Simulation summary

* amorphous phase of In-Ga-Zn-O with 1:4:1 cation stoichiometry, O atom (bonded to 3 Ga at 1.84 to 1.89 Å), quenched, defect-free, sample ID 3: r²SCAN with semicore states (remark: such values missed their lab check; a learned potential made the glass) ¹⁷O quadrupolar coupling constant C_Q 5.81 MHz
* cyclo[CH(SiI)CHCHCHCH] on the Ni/Si-terminated NiSi (010) facet (axis convention b < a < c): optB88-vdW//rev-vdW-DF2 (remark: the same calculation in rev-vdW-DF2 missed its lab check) ΔE_f [HI(g)/SiH4(g)/CH4(g)/H2(g) reference] 2.63 eV
* dangling bond on an O atom bonded to two Al, near the interface between amorphous Al2O3 and 1L MoS2, 1.6 Å into the amorphous Al2O3 from interface 1, total charge 0, reaction: O-H + H′2 → O-H′ + HH′: r²SCAN+rVV10 + harmonic transition-state theory (remark: one path at one site in one model; an end point may not be fully relaxed; more than one step, with one saddle converged; only H's modes are counted; no tunnelling; not checked against measurements) KIE (k_H/k_D) of the reverse reaction at 125 °C 3.6, KIE (k_H/k_D) of the reverse reaction at 400 °C 2.4
* MgO in Fm-3m, no. 225, (F_O + F_O) complex, charge +1, spin 1/2, about D2h symmetry, nucleus: O with 6 Mg at 2.10 Å, 4.77 Å from the atom with the most spin, mean of 2 alike: r²SCAN on HSE06 geometries (remark: this charge is never the stable one) quadrupolar coupling constant χ of oxygen-17 -0.39 MHz, Voronoi atomic spin population ρ 0.004 electrons
* ScAl in Pm-3m, dissolved Pd, rich limits set by the pure elements or spontaneous vacancies, ignoring other compounds: optB86b-vdW on r²SCAN geometries (remark: the same calculation in r2SCAN missed its lab check; may not be converged with the cell's size; this route is in doubt) equilibrium activation energy Q for diffusion via Sc vacancies in the Sc-rich limit, measured from its lowest-energy site 3.70 eV, equilibrium activation energy for diffusion by the Sc vacancy mechanism, relative to its most stable site (Al-rich limit) 1.65 eV
* gas-phase dissociation LaCl2(NHtBu)⁺ (rearranged) → LaCl(NHtBu) + Cl⁺: ωB97M-V//ωB97X-D3(BJ) (remark: not checked against measurements) 0 K dissociation energy 10.63 eV
* amorphous Ga2O3, Ga atom (bonded to 4 O; 1.75 Å from the defect) at an O vacancy (charge +2; the missing O was bonded to 3 Ga; nearest metals Ga at 1.8 Å, Ga at 2.1 Å, Ga at 2.4 Å, Ga at 2.8 Å and Ga at 3.3 Å): r2SCAN meta-GGA (remark: such values missed their lab check; a learned potential made the glass; the structure isn't a minimum in HSE06; includes a lasting rearrangement of the glass) ⁷¹Ga quadrupolar coupling constant C_Q 20.1 MHz, EFG asymmetry parameter η 0.51
* Cu in Fm-3m, cleavage through a sheet of Al on Cu sites in the (111) plane, 18.09 Al per nm² or 1 per primitive cell of the plane, neutral cell, cut between atomic planes 2.06 Å apart: PBEsol on rescaled r²SCAN geometries (remark: the same calculation in r2SCAN missed its lab check) change in relaxed work of separation per Al atom (bulk-to-surface segregation energy, negative if embrittling) -0.22 eV, relative change in relaxed work of separation with respect to the pure crystal -19.1 %